DFT results

hexagonal BeNaP [P6<sub>3</sub>/mmc, No. 194], (11-20) surface, 7.3 Å thick film | SOGGA | VBM depth below vacuum: 4.66 eV
orthorhombic ZrLu<sub>2</sub>O<sub>5</sub> [Cmcm, No. 63] | r2SCAN+D3(BJ) | volume per atom: 14.8 Å^3/atom
tetragonal AlAg<sub>6</sub>Mg [P4/mmm, No. 123], neutral missing Al atom (V<sub>Al</sub>), calculated in a cell of 32 atoms | HSE06 hybrid DFT | DOS within ~0.4 eV of E<sub>F</sub>: 0.251 states/eV per atom
tetragonal AlPt<sub>3</sub> [I4/mcm, No. 140] | HSE06 hybrid DFT | DOS within ~0.4 eV of E<sub>F</sub>: 0.393 states/eV per atom
trigonal In<sub>2</sub>PAs [P3m1, No. 156], neutral missing As atom (V<sub>As</sub>), calculated in a cell of 36 atoms | rSCAN (remark: doubtful) | total spin magnetic moment of the cell: 0.248 μB | highest spin moment of any atom: 0.024 μB
cubic AlMoWTi [F-43m, No. 216], (110) surface, 6.6 Å thick film | rev-vdW-DF2 | DOS within ~0.2 eV of E<sub>F</sub>: 0.913 states/eV per atom
tetragonal Rh<sub>5</sub>ScMg<sub>4</sub> [P4/mmm, No. 123], (110) surface, 8.8 Å thick film | r2SCAN meta-GGA | theoretical bandgap: 0.00 eV
orthorhombic LaTiO3 [Pnma], Bi substituting for Ti, 1 in 8 | r2SCAN meta-GGA | cell parameter a: 5.714 Å | b-axis lattice constant: 7.992 Å | c-axis length: 5.631 Å | ⟨d<sub>NN</sub>⟩ (dopant site, 6-fold coordination): 2.274 Å | atomic volume change ΔΩ/Ω<sub>0</sub>: 4.655 %